Simulation summary

PBEsol gives the neutral tellurium vacancy (V(Te)) in S₂TeZn₃ (Imm2) (30 atoms/cell) a theoretical largest gap near EF of 1.675 eV and a theoretical energy of the lowest unoccupied state relative to the highest occupied state of 1.675 eV.

HSE06 predicts that substitutional tin on the arsenic site (Sn(As)) in chalcopyrite zinc germanium diarsenide (substitution level 1/16) has a theoretical largest gap near EF of 0.430 eV and a theoretical energy of the lowest unoccupied state relative to the highest occupied state of 0.000 eV. In experiments on undoped ZnGeAs2 (chalcopyrite, I-42d), the band gap is 1.16 eV.

PBEsol gives substitutional tungsten on the scandium site (W(Sc)) in hexagonal delafossite CuO₂Sc (12.5% W doping) (remark: doubtful) a theoretical largest gap near EF of 1.164 eV. Measurements on undoped CuO2Sc (phase not stated) find an optical gap of 3.3 eV.

mBEEF gives Cu2ZnGeTe4 (I-4) a theoretical largest gap near EF of 0.414 eV and a theoretical energy of the lowest unoccupied state relative to the highest occupied state of 0.057 eV.

r2SCAN gives Se substituting for Te (next to 4 Ba and 2 Ca) in Ba3CaTe4 (P2/c) (4.17% Se) a theoretical largest gap near EF of 1.969 eV and a theoretical energy of the lowest unoccupied state relative to the highest occupied state of 1.969 eV.

evGW0@r2SCAN gives Al₂Hf₃O₁₂Sr₃ (R3) a theoretical largest gap near EF of 6.227 eV and a theoretical energy of the lowest unoccupied state relative to the highest occupied state of 6.227 eV.

HSE06 predicts that substitutional sulfur on the oxygen site (S(O)) (site 1 of 2) in Lu₂O₆ScY (R3) (substitution level 1/24) has a theoretical largest gap near EF of 5.331 eV and a theoretical energy of the lowest unoccupied state relative to the highest occupied state of 5.331 eV.

HSE06+D3(BJ) gives Hf₂S₈TiZr (P3m1) a theoretical largest gap near EF of 1.244 eV and a theoretical energy of the lowest unoccupied state relative to the highest occupied state of 1.244 eV.

r2SCAN+SOC gives a neutral Zn vacancy in Zn2Sn2P3Sb (C2) (32-atom cell) a theoretical largest gap near EF of 0.291 eV and a theoretical energy of the lowest unoccupied state relative to the highest occupied state of 0.291 eV.

MVS predicts that K2NiF4-type C2S has a theoretical largest gap near EF of 5.104 eV and a theoretical energy of the lowest unoccupied state relative to the highest occupied state of 5.104 eV.

r2SCAN+rVV10 gives substitutional mercury on the indium site (Hg(In)) (site 1 of 2) in Al₅As₇In₂ (R3m) (substitution level 1/6) a theoretical largest gap near EF of 1.078 eV and a theoretical energy of the lowest unoccupied state relative to the highest occupied state of 0.000 eV.

r2SCAN predicts that a neutral S vacancy (site 6 of 6) in Mg3Cd5S6Se2 (Cm) (32-atom cell) has a theoretical largest gap near EF of 1.782 eV and a theoretical energy of the lowest unoccupied state relative to the highest occupied state of 1.782 eV.